Rb2KTmF6 [C2/m] by r²SCAN -> energy separation between the two highest valence bands 0.00 eV
Mn3O2(BO3) [P2/m] by r²SCAN+U -> b-axis electron effective mass 0.14 m_0, effective electron mass in the a direction 0.53 m_0
CrRuIr4 [C2/m] by HSE06 -> calculated band gap 0.0 eV
C14H18BrNO3 [P-1] by r²SCAN+rVV10 -> n(C 2p) per atom summed over filled states 2.7, occupied C 2p band center relative to the valence band maximum -5.70 eV, n(H 1s) per atom summed over filled states 0.7, occupied H 1s band center relative to the valence band maximum -5.94 eV, n(O 2p) per atom summed over filled states 4.4, occupied O 2p band center relative to the valence band maximum -4.89 eV
ZnTiAs2O6 [Cm] by r²SCAN -> electric field gradient (EFG) Vzz at zinc nuclei 6.99 ×10²¹ V/m², asymmetry parameter η of the Zn EFG tensor 0.24, magnitude of CQ(Zn) 20.6 MHz, maximum zinc nuclear quadrupole resonance (NQR) frequency 6.11 MHz, electric field gradient (EFG) Vzz at titanium nuclei 4.66 ×10²¹ V/m², asymmetry parameter η of the Ti EFG tensor 0.72
La5Pb3P [P6_3/mcm] by r²SCAN -> Drude plasma frequency 0.58 eV, rms band velocity at the Fermi level 1.87 ×10⁵ m/s, product of resistivity and mean free path 297 ×10⁻¹⁶ Ω m², ωp,min 0.54 eV, ωp,max 0.65 eV, ρ × λ (best axis) 250 ×10⁻¹⁶ Ω m²
Ba2MnO4 [Pnma] by r²SCAN+U -> shear elastic modulus 24.2 GPa, Young's modulus 65.3 GPa, negative ratio of transverse to axial strain 0.35, mass per unit volume 5.62 g/cm³, K 68.6 GPa, A^U 1.0
PdTi6N4 [Cmcm] by r²SCAN -> nearest-neighbour Ti–N distance 2.02 Å, nearest-neighbour Pd–Ti distance 2.53 Å